Compound	Symmetry	Case	Functional	Remark	Result
tetragonal Sr2BiF2	I4/mmm	neutral Sr vacancy, 25-atom cell, μi = μi(pure element)	r²SCAN	-	formation energy E_f 4.2 eV
rhombohedral MnPt3Sb8 (0001) surface	R-3	slab thickness = 7.4 Å	PBEsol+DMFT	not the ground state	maximum long-time d-shell magnetic moment in the paramagnetic phase 2.477 μ_B; instantaneous d-shell moment (maximum over sites) 2.892 μ_B
trigonal AgCu2	P3_112	-	PBEsol	-	volume per atom 13 A^3/atom
rhombohedral SrNiCuSi	R3m	-	PBEsol	-	volume per atom 19 A^3/atom
monoclinic Sc2Ni3SnGe	Pm	-	PBEsol	-	formation energy -0.7 eV per atom
tetragonal spinel NiCr2O4	-	substitutional Fe on the Ni site, on 1 of 4 sublattice sites	HSE06	-	total spin magnetic moment of the cell 34 μ_B; largest local magnetic moment (spin contribution) 3.642 μ_B
monoclinic AgZnInSe3 (010) surface	Cm	slab thickness = 8.3 Å	sX-LDA	-	VBM depth below vacuum 6.4 eV
NpTe	Fm-3m	(110) surface, 8.6 Å film	PBEsol	-	E_surf 1.0 J m⁻²